Calculated properties

formula, symmetry, case, functional, remark, result
Mg5ZnSe3Te3, P3m1, "+1.5% biaxial strain in the (11-20) plane, other dimensions held", HSE06, -, mean distance to the nearest neighbour 2.628 Å; shortest distance from Zn to its first shell of neighbours 2.497 Å; longest distance from Zn to its first shell of neighbours 2.701 Å
LiPtPd₂, P4/mmm, -, LDA+SOC, doubtful: it includes the strain energy of another functional's geometry, formation energy -0.29 eV per atom